Computed values

DFT (PBEsol) predicts that a (210)-oriented Ir2Si surface (space group Pnma, #62) has a work function of 5.1 eV. r2SCAN+rVV10 predicts that AgNb2S4 (space group P3m1, #156) has a volume of 19 Å³/atom.